First-principles data

Compound; System; Functional; Result
the gas-phase ligand exchange NbH3Cp2 + AlCl3 → NbH3CpCl + AlCpCl2; -; ωB97X-D3(BJ); "Nb-Cl distance (new bond in the first product) 2.30 Å; Nb-Cl Mayer bond order (new bond in the first product) 1.00; Hirshfeld charge on the Nb in the first product 0.51 e; Al-C distance (new bond in the second product) 2.19 Å; Al-C Mayer bond order (new bond in the second product) 2.18; Hirshfeld charge on the Al in the second product 0.46 e"
intermediate species formed as Nb(OH)₃Cl₂ and H₂O undergo gas-phase protonolysis to Nb(OH)₄Cl and HCl; spin multiplicity 1, reacting bonds limited to the existing H-O and the new Nb-O; ωB97X-D3(BJ); "Nb-Cl distance (bond that the reaction breaks) 3.54 Å; Nb-Cl Mayer bond order (bond that the reaction breaks) 0.17; H-O distance (bond that the reaction breaks) 1.02 Å; H-O Mayer bond order (bond that the reaction breaks) 0.79; Nb-O distance (bond that the reaction forms) 2.21 Å; Nb-O Mayer bond order (bond that the reaction forms) 0.45"
homogeneous gas-phase protolytic reaction between NbH₂Cl₃ and H₂ producing NbH₃Cl₂ and HCl; -; ωB97X-D3(BJ); "Nb-Cl distance (reacting bond in the first reactant) 2.30 Å; Nb-Cl Mayer bond order (reacting bond in the first reactant) 1.08; Hirshfeld charge on the Nb in the first reactant 0.67 e; H-H distance (reacting bond in the second reactant) 0.76 Å; H-H Mayer bond order (reacting bond in the second reactant) 1.00"
transition state for conversion of NbHCl₄ and H₂ into NbH₂Cl₃ and HCl by homogeneous vapor-phase protonolysis; via the spin-singlet route; ωB97X-D3(BJ); "Nb-Cl distance (breaking bond) 2.68 Å; Nb-Cl Mayer bond order (breaking bond) 0.50; H-H distance (breaking bond) 1.17 Å; H-H Mayer bond order (breaking bond) 0.20; Nb-H distance (forming bond) 1.80 Å; Nb-H Mayer bond order (forming bond) 0.71"